Calculated properties

Compound, Symmetry, Method, Result
Ba3GeS5, No. 62, LAK, formation energy -1.87 eV per atom
lacunar spinel GaNb4S8, -, LAK, calculated least direct gap 0.61 eV